Calculations on Ta at an interstitial site in 4H-SiC in #186 (spin magnetic moments of 1 and 0 μB in charge states 0 and -1, respectively) with HISS + one-dimensional multiphonon theory with HSE06 coupling (remark: such values missed their lab check badly, and real capture can be far faster) yield a direct multiphonon-emission cross section for conduction-band electron capture at room temperature, q = 0 of 2.2e-15 cm². Calculations on Ti on Hf's site in HfO2 in Pca21 (net spin 1 μB at charge +1 and 0 μB at charge 0) with r2SCAN + one-dimensional multiphonon theory with HSE06 coupling (remark: the same atoms are lower as another defect; one charge would lose its carrier to a band; from an extrapolated curve; near or past the s-wave limit, so it only shows fast capture; such values missed their lab check badly, and real capture can be far faster) yield a direct NMP hole capture cross section, 300 K, charge state 0 of 3.4e-19 cm². Calculations on C at an interstitial site in β-Si$_3$N$_4$ in #176 (total magnetization (μB): 1 for q = -1, 0 for q = -2, metastable minimum for q = -1) with HISS + one-dimensional multiphonon theory with HSE06 coupling (remark: from an extrapolated curve; other routes probably dominate; near or past the s-wave limit, so it only shows fast capture; depends on where the coupling is taken; such values missed their lab check badly, and real capture can be far faster) yield a direct NMP hole capture cross section, 300 K, charge state -2 of 6.6e-19 cm². With HISS + one-dimensional multiphonon theory with HSE06 coupling, we obtain for Ga on Si's site next to a vacancy of Si in diamond cubic Si in Fd-3m (net spin 0 μB at charge +1 and 1 μB at charge 0) (remark: the carrier changes its orbital on the way; such values missed their lab check badly, and real capture can be far faster) a direct NMP hole capture cross section, 300 K, charge state 0 of 3e-15 cm². With HISS + one-dimensional multiphonon theory with HSE06 coupling, we obtain for a vacancy–Mn defect pair (V$_{Ga}$–Mn$_{Ga}$) in wurtzite GaN (spin magnetic moments of 2 and 3 μB in charge states -1 and -2, respectively) (remark: the spin is unsure; may be a broken-symmetry spin state; from an extrapolated curve; other routes probably dominate; such values missed their lab check badly, and real capture can be far faster) a direct multiphonon-emission cross section for conduction-band electron capture at room temperature, q = -1 of 6.5e-23 cm². With HISS + one-dimensional multiphonon theory with HSE06 coupling, we obtain for a Mn-on-Ga substitution in InGaZnO$_4$ in #10 (cation-ordered structure, total magnetic moment 2 μB for q = +2 and 3 μB for q = +1) (remark: such values missed their lab check badly, and real capture can be far faster) a direct NMP hole capture cross section, 300 K, charge state +1 of 3.2e-21 cm². With HISS + one-dimensional multiphonon theory with HSE06 coupling, we obtain for a vacancy of Ga in beta-Ga2O3 in C2/m (on the Ga site with 4 O neighbours at a mean 1.84 Å, net spin 1 μB at charge -2 and 0 μB at charge -3, in a metastable form at charge -3) (remark: one charge is never the lowest (negative U); an unsure charge correction; such values missed their lab check badly, and real capture can be far faster) a direct multiphonon-emission cross section for conduction-band electron capture at room temperature, q = -2 of 1.7e-20 cm².